Calculated properties

In₁₂ScSr₃ [P4/mmm], neutral vacancy on the Sr sublattice (site 1 of 2), 32-atom cell by r2SCAN meta-GGA => average DOS within approximately ±0.4 eV of the Fermi level 0.496 states/eV per atom
FePd2Ni7 [P2/m], In substituting for Pd, 1 in 6 by r2SCAN meta-GGA => average DOS within approximately ±0.4 eV of the Fermi level 0.950 states/eV per atom, electron spin polarization in an energy window around EF -67.37 %, M_tot per cell 25.08 μB, maximum local spin moment 3.158 μB
Al₅Si [P31m], Sb on the Si site, 1 in 12 by DFT (PBEsol) => average DOS within approximately ±0.4 eV of the Fermi level 0.432 states/eV per atom
Al₂Ba₁₂Zn [I4/m] by DFT (PBEsol) => average DOS within approximately ±0.4 eV of the Fermi level 1.131 states/eV per atom, GH 8.22 GPa, aggregate Young's modulus Y (VRH) 20.05 GPa, elastic constant C11 17.40 GPa, elastic constant C12 8.80 GPa, elastic constant C13 6.67 GPa
Ag₃Ca₂Sc [P4/mmm], neutral Sc self-interstitial, 24-atom cell by optPBE-vdW => average DOS within approximately ±0.4 eV of the Fermi level 0.781 states/eV per atom
Ba₃NaO₉Ru₂ [P-3m1], Sr on the Ba site (site 1 of 2), 1 in 6 by r2SCAN+SOC => average DOS within approximately ±0.4 eV of the Fermi level 0.616 states/eV per atom
CrB-type nickel monoboride, Sn on the Ni site, 1 in 12 by HSE06 hybrid DFT => average DOS within approximately ±0.4 eV of the Fermi level 0.249 states/eV per atom
cubic titanium trialuminide, Sn on the Al site, 1 in 24 by BLYP => average DOS within approximately ±0.4 eV of the Fermi level 0.574 states/eV per atom
Ge₃Pd₄SiSr₂ [P-4m2], neutral Ge on the Pd site (site 2 of 3), 30-atom cell by r2SCAN meta-GGA => average DOS within approximately ±0.4 eV of the Fermi level 0.415 states/eV per atom
CoMo₂Rh₅ [Amm2] by DFT (PBEsol) => average DOS within approximately ±0.4 eV of the Fermi level 0.817 states/eV per atom, electron spin polarization in an energy window around EF 0.89 %, maximum local spin moment 0.692 μB
RuTaV₂ [F-43m], neutral vacancy on the Ta sublattice, 32-atom cell by DFT (PBEsol) => average DOS within approximately ±0.4 eV of the Fermi level 0.911 states/eV per atom
NbTa₃W₄ [Pmmm], Cr on the Nb site, 1 in 4 by DFT (PBEsol) => average DOS within approximately ±0.4 eV of the Fermi level 0.684 states/eV per atom
Cu₆GaIn [P-6m2] by r2SCAN+SOC => average DOS within approximately ±0.4 eV of the Fermi level 0.300 states/eV per atom
xifengite (Fe₅Si₃), Au on the Si site, 1 in 12 by DFT-LDA => average DOS within approximately ±0.4 eV of the Fermi level 0.898 states/eV per atom, electron spin polarization in an energy window around EF -48.63 %, M_tot per cell 34.8 μB, maximum local spin moment 2.468 μB
Y5Zr3N8 [R-3m] by DFT-LDA => average DOS within approximately ±0.4 eV of the Fermi level 0.210 states/eV per atom
Ba₂F₅ [Ibam] by vdW-DF2 => average DOS within approximately ±0.4 eV of the Fermi level 1.052 states/eV per atom
CoNi₂Sn₄ [R-3m] by DFT (PBEsol) => average DOS within approximately ±0.4 eV of the Fermi level 0.567 states/eV per atom
C₃Nb₂V₂ [R3m], Ta on the Nb site (6-fold site), 1 in 8 by optB86b-vdW => average DOS within approximately ±0.4 eV of the Fermi level 0.604 states/eV per atom
NbPdSi [Pnma], Co on the Pd site, 1 in 8 by HSE12 => average DOS within approximately ±0.4 eV of the Fermi level 0.339 states/eV per atom
Sc₅Si₃ [P6₃/mcm], W on the Sc site (15-fold site), 1 in 30 by OFR2 => average DOS within approximately ±0.4 eV of the Fermi level 0.640 states/eV per atom
FeSi2 [P4/mmm], Bi substituting for Si, 1 in 16 by AM05 => average DOS within approximately ±0.4 eV of the Fermi level 0.439 states/eV per atom, electron spin polarization in an energy window around EF 20.14 %, M_tot per cell 2.219 μB, maximum local spin moment 0.534 μB
Sc3ZnC [Cmcm] by DFT (PBEsol) => average DOS within approximately ±0.4 eV of the Fermi level 0.985 states/eV per atom, GH 41.30 GPa, aggregate Young's modulus Y (VRH) 106.4 GPa, Poisson's ratio from the Hill-averaged bulk and shear moduli 0.289, vL (polycrystal) 5.870 km s⁻¹, transverse elastic wave velocity in the polycrystal 3.199 km s⁻¹
PdRh₂Se₄ [I4₁/amd], neutral vacancy on the Rh sublattice, 28-atom cell by DFT (PBEsol) => average DOS within approximately ±0.4 eV of the Fermi level 0.564 states/eV per atom
Nb₄NiP [P4/mcc], neutral O interstitial, 24-atom cell by vdW-DF3-opt2 => average DOS within approximately ±0.4 eV of the Fermi level 0.786 states/eV per atom